[PBEsol on r2SCAN+rVV10 geometries] substrate-free HfO2 film 8 cation layers thick, cut parallel to the (100) plane of the tetragonal P42/nmc crystal, indexed on a 3.6 × 3.6 × 5.2 Å cell, with 2 × (O replaced by 2 F) on each face per 37 Å² cell (remark: not checked against measurements; it may have no barrier to the lower form; only metastable): surface formation energy (mean of both faces, relative to the crystal and free HF and H2O at 0 K) = -0.37 J m⁻², excess energy over the bulk monoclinic (P21/c) polymorph and free HF and H2O molecules at 0 K = 29.8 meV per cation, magnitude of the vacuum-level step across the film = 0.00 eV
[r2SCAN+rVV10] a free-standing (001) film of 6 cation layers cut from monoclinic (P21/c) ZrO2, with 1 H2O taken up on each face per 27 Å² cell (remark: this method missed its lab check): surface formation energy (mean of both faces, relative to the crystal and free H2O at 0 K) = 0.55 J m⁻², E_ads per H2O on the clean slab (negative if exothermic) = -2.140 eV
[LDA on r2SCAN+rVV10 geometries] freestanding Hf0.5Zr0.5O2 membrane with (100) faces and 6 cation layers, derived from the antipolar orthorhombic Pbca polymorph, indexed on a 10.0 × 5.2 × 5.1 Å cell, Hf and Zr in alternate planes, with 2 H2O taken up on each face per 27 Å² cell (remark: the same calculation in r2SCAN+rVV10 missed its lab check): surface formation energy (mean of both faces, relative to the crystal and free H2O at 0 K) = -0.44 J m⁻², E_ads per H2O on the clean slab (negative if exothermic) = -2.061 eV